Computed values

crystal  case  functional  remark  result
Ga vacancy decorated with 3 H atoms near the Al₂SiO₅/GaN(0001) interface  depth 3.5 Å in the GaN, Ga-polar (0001) face against Al₂SiO₅, interface 1  HISS  one site in one model; includes a wider rearrangement of the stack; an unsure charge correction; its depth differs with its charge; the same calculation in HSE06 missed its lab check  Fermi level position above the GaN VBM where the stable charge state changes between +6 and +5 0.92 eV; Fermi level position above the GaN VBM where the stable charge state changes between +5 and 0 1.33 eV
an N vacancy with added 2 H near the interface of Si3N4 on the polar faces of GaN  6.0 Å into the GaN from interface 2, the N face, (000-1), of GaN against Si3N4  TASK  one site in one model; a metastable level in HSE06; the same calculation in HSE06 missed its lab check  Fermi level position above the GaN VBM where the stable charge state changes between +1 and 0 3.08 eV; Fermi level position above the GaN VBM where the stable charge state changes between 0 and -1 2.55 eV